SrHfN2 [#129] | r²SCAN | effective mass of electrons in the (001) plane 0.24 m_0
Rb2HgTeS [P21/m] | r2SCAN+rVV10 | electron effective mass me* along the b direction 0.13 m_0 | me* at 2° from the (100) plane normal 0.36 m_0 | me* (2° from [001]) 0.97 m_0
K3BP2 [#15] | r2SCAN+rVV10 | electron effective mass along [10−1] 0.37 m_0 | electron effective mass at 3° from [101] 0.93 m_0 | electron effective mass me* along the b direction 1.9 m_0
HgHfSe2 [#160] | r2SCAN+rVV10 | effective mass of electrons in the (001) plane 0.28 m_0 | c-axis electron effective mass 1.1 m_0
BiPaSe4 [P2/m] | r2SCAN+rVV10 | c-axis electron effective mass 2.1 m_0 | electron effective mass me* along the b direction 2.2 m_0
Rb4FeS4 [#137] | r2SCAN+rVV10 | effective mass of electrons in the (001) plane 3.8 m_0 | c-axis electron effective mass 3.0 m_0
LaInS2 [#160] | r2SCAN+rVV10 | effective mass of electrons in the (001) plane 1.2 m_0 | c-axis electron effective mass 3.4 m_0
Li2Pd(OH)6·2H2O [#14] | r2SCAN+rVV10 | me* at 11° from the (100) plane normal 2.5 m_0 | me* (11° from [001]) 3.4 m_0 | electron effective mass me* along the b direction 4.2 m_0
Ca7H12Cl2 [#174] | r²SCAN | effective mass of electrons in the (001) plane 5.3 m_0 | c-axis electron effective mass 2.6 m_0
HgBr2·H2O [Cmc21] | r2SCAN+rVV10 | electron effective mass me* along the a direction 0.16 m_0 | c-axis electron effective mass 1.0 m_0 | electron effective mass me* along the b direction 1.1 m_0
C14H11NO3S [#2] | r2SCAN+rVV10 | electron effective mass at 8° from [1−10] 3.6 m_0 | electron effective mass at 3° from [110] 13 m_0
C6H4BO2Br [#15] | r2SCAN+rVV10 | electron effective mass me* along the b direction 1.2 m_0 | electron effective mass along a direction 23° from the reciprocal axis c* 1.6 m_0 | electron effective mass along [10−1] 4.9 m_0
KLu2F7 [#65] | r²SCAN | c-axis electron effective mass 0.53 m_0 | electron effective mass me* along the a direction 0.61 m_0 | electron effective mass me* along the b direction 0.62 m_0
Na2Fe(SO4)F3 [#11] | r2SCAN+U | electron effective mass me* along the b direction 42 m_0
Li2CaH4 [#141] | r²SCAN | effective mass of electrons in the (001) plane 0.38 m_0 | c-axis electron effective mass 1.1 m_0
Nd(OH)2Cl [#11] | r²SCAN | electron effective mass at 2° from [101] 0.67 m_0 | electron effective mass me* along the b direction 1.1 m_0 | electron effective mass at 8° from [10−1] 1.4 m_0
Rb2PdBrCl3 [Amm2] | r2SCAN+rVV10 | c-axis electron effective mass 0.71 m_0 | electron effective mass me* along the b direction 0.83 m_0 | electron effective mass me* along the a direction 11 m_0
CsRbKH3 [#11] | r2SCAN+rVV10 | electron effective mass at 22° from [10−1] 0.51 m_0 | electron effective mass along [101] 0.63 m_0 | electron effective mass me* along the b direction 0.64 m_0
Li5MnH8 [#65] | r²SCAN | electron effective mass me* along the b direction 2.1 m_0 | electron effective mass me* along the a direction 2.9 m_0
BOF [#8] | r2SCAN+rVV10 | electron effective mass me* along the b direction 0.56 m_0 | c-axis electron effective mass 5.8 m_0 | effective electron mass along a* 41 m_0
TlMoF4 [C2/c] | r2SCAN+U | me* at 5° from the (100) plane normal 0.52 m_0 | electron effective mass me* along the b direction 0.63 m_0 | me* (5° from [001]) 0.65 m_0
Na4SeO5 [#79] | r²SCAN | effective mass of electrons in the (001) plane 0.55 m_0 | c-axis electron effective mass 0.71 m_0
Rb2CdBr3Cl [#71] | r2SCAN+rVV10 | electron effective mass me* along the b direction 0.37 m_0 | electron effective mass me* along the a direction 0.41 m_0 | c-axis electron effective mass 0.77 m_0
Fr4O5Te [I4] | r2SCAN+rVV10 | effective mass of electrons in the (001) plane 0.35 m_0 | c-axis electron effective mass 0.37 m_0